{"compound": "LaYIn6", "space_group": "P4/mmm", "method": "r2SCAN+D3(BJ)", "density of states N(E) averaged over approximately EF ± 0.4 eV [states/eV per atom]": 0.424}
{"compound": "TaBa2S2Se2", "space_group": "I4/mmm, #139", "system": "neutral selenium vacancy (V_{Se}), 35-site supercell", "method": "MVS", "density of states N(E) averaged over approximately EF ± 0.4 eV [states/eV per atom]": 0.407}
{"compound": "TaHf2S3Se3", "space_group": "P3m1, #156", "system": "neutral selenium vacancy (V_{Se}) (site 3 of 3), 36-site supercell", "method": "r2SCAN+D3(BJ)", "density of states N(E) averaged over approximately EF ± 0.4 eV [states/eV per atom]": 0.363}
{"compound": "hexagonal zirconium monoxide", "system": "hydrogen at the oxygen position (H_{O}), 1/18 substitution", "method": "r²SCAN", "density of states N(E) averaged over approximately EF ± 0.4 eV [states/eV per atom]": 0.191}
{"compound": "AlCuGe", "space_group": "F-43m, #216", "system": "neutral antisite copper on the germanium sublattice (Cu_{Ge}), 24-site supercell", "method": "MS0", "density of states N(E) averaged over approximately EF ± 0.4 eV [states/eV per atom]": 0.283}
{"compound": "Zn9Zr2Y", "space_group": "C2/m, #12", "system": "hafnium at the zirconium position (Hf_{Zr}), 1/6 substitution", "method": "optPBE-vdW", "density of states N(E) averaged over approximately EF ± 0.4 eV [states/eV per atom]": 0.678}
{"compound": "InAu6", "space_group": "P4/mmm, #123", "system": "cadmium at the indium position (Cd_{In}), 1/4 substitution", "method": "MS0", "remark": "doubtful: the k-mesh, or the interpolation on it, may be too coarse", "density of states N(E) averaged over approximately EF ± 0.4 eV [states/eV per atom]": 0.313}
{"compound": "PdPtF5", "space_group": "C2/c, #15", "method": "GGA-PBEsol", "density of states N(E) averaged over approximately EF ± 0.4 eV [states/eV per atom]": 0.463}
{"compound": "Bi2AsSe", "space_group": "R-3m", "system": "neutral As-on-Bi antisite, 28-atom cell", "method": "DFT-LDA", "density of states N(E) averaged over approximately EF ± 0.4 eV [states/eV per atom]": 0.492}
{"compound": "Pt3Mg", "space_group": "Cmmm, #65", "system": "neutral antisite magnesium on the platinum sublattice (Mg_{Pt}) (next to 4 Mg and 8 Pt), 32-site supercell", "method": "optB88-vdW", "density of states N(E) averaged over approximately EF ± 0.4 eV [states/eV per atom]": 0.590}
{"compound": "FePt2Ni", "space_group": "P4mm", "system": "Zn substituting for Fe, 1 in 8", "method": "optPBE-vdW", "density of states N(E) averaged over approximately EF ± 0.4 eV [states/eV per atom]": 1.161, "spin polarisation near the Fermi level [%]": -31.77, "total spin magnetic moment of the cell [μB]": 28.65, "maximum spin magnetic moment on a single atom [μB]": 2.888}
{"compound": "Pd14CrV", "space_group": "P4/mmm, #123", "system": "neutral palladium vacancy (Vac_{Pd}) (site 5 of 5), 32-site supercell", "method": "HSE", "density of states N(E) averaged over approximately EF ± 0.4 eV [states/eV per atom]": 0.599, "spin polarisation near the Fermi level [%]": 41.80, "maximum spin magnetic moment on a single atom [μB]": 3.621}
{"compound": "Al4Ag3Cu2", "space_group": "Fmm2, #42", "method": "WC", "density of states N(E) averaged over approximately EF ± 0.4 eV [states/eV per atom]": 0.300}
{"compound": "AlZn5Y6", "space_group": "Cmmm, #65", "system": "neutral antisite aluminum on the yttrium sublattice (Al_{Y}) (next to 1 Al and 7 Zn), 36-site supercell", "method": "HSE", "density of states N(E) averaged over approximately EF ± 0.4 eV [states/eV per atom]": 0.565}
{"compound": "Ti3Rh2In3", "space_group": "P-62m", "system": "neutral Ti-on-In antisite, 24-atom cell", "method": "r2SCAN+SOC", "density of states N(E) averaged over approximately EF ± 0.4 eV [states/eV per atom]": 0.750}
{"compound": "Al2Hg2Au3AgSc8", "space_group": "Cm, #8", "method": "HSE", "density of states N(E) averaged over approximately EF ± 0.4 eV [states/eV per atom]": 0.512, "excess enthalpy over a mechanical mixture of R-3m Sc4Ag2HgAl and R-3m Sc4Au2HgAl [meV atom⁻¹]": -1.798}
{"compound": "omega-phase titanium", "method": "r2SCAN+rVV10+SOC", "density of states N(E) averaged over approximately EF ± 0.4 eV [states/eV per atom]": 1.016}
{"compound": "AlWN2", "space_group": "P3m1, #156", "system": "neutral nitrogen self-interstitial (N_{i}), 32-site supercell", "method": "GGA-PBEsol", "density of states N(E) averaged over approximately EF ± 0.4 eV [states/eV per atom]": 0.228}
{"compound": "ordered SrZn2Ge0.5Si1.5", "space_group": "P-4m2, #115", "method": "HSE", "density of states N(E) averaged over approximately EF ± 0.4 eV [states/eV per atom]": 0.165}
{"compound": "AuNiSb", "space_group": "F-43m", "system": "neutral Sb vacancy, 24-atom cell", "method": "HSE", "density of states N(E) averaged over approximately EF ± 0.4 eV [states/eV per atom]": 0.417}
{"compound": "InCu2Ni", "space_group": "P4/mmm, #123", "system": "neutral antisite nickel on the copper sublattice (Ni_{Cu}), 32-site supercell", "method": "HSE", "density of states N(E) averaged over approximately EF ± 0.4 eV [states/eV per atom]": 0.344}
{"compound": "MoBaO3", "space_group": "R-3m, #166", "method": "r²SCAN", "density of states N(E) averaged over approximately EF ± 0.4 eV [states/eV per atom]": 0.411}
{"compound": "ordered YZn2Ga0.5Al1.5", "space_group": "P-4m2, #115", "system": "cadmium at the gallium position (Cd_{Ga}), 1/4 substitution", "method": "HSE", "density of states N(E) averaged over approximately EF ± 0.4 eV [states/eV per atom]": 0.229}
{"compound": "V2MoMn", "space_group": "P4/mmm", "system": "Re substituting for Mn, 1 in 8", "method": "r²SCAN", "density of states N(E) averaged over approximately EF ± 0.4 eV [states/eV per atom]": 0.574}